Calculated properties

Compound & Space group & Functional & Magnetization M [Bohr magnetons per atom] \\
\hline
InBO2 & P1, #1 & DFT (r2SCAN) & 0.00 \\
Ga2BiSb2 & Cmc21 & DFT (r2SCAN) & 0.00 \\
ordered Sr4BeGe0.5Si2.5B2O14 & P-4, #81 & DFT (r2SCAN) & 0.00 \\
Ca3LaO4 & I4_132, #214 & DFT (r2SCAN) & 0.00 \\
Nb3PoBr3Cl4 & P3m1 & r2SCAN+rVV10 & 0.00 \\
SrGa2Te4 & Fddd, #70 & r2SCANh & 0.00 \\
AlSiPN4 & P2_1/m, #11 & DFT (r2SCAN) & 0.00 \\
NaGa3N3H & Cmc2_1, #36 & hybrid DFT (HSE06) & 0.00 \\